First-principles data

Compound & Space group & Case & Theory & Volume [Å³ per atom] \\
\hline
TaNbAsP & Pmm2 & 2 + 2 superlattice & DFT (PBEsol) & 16.3 \\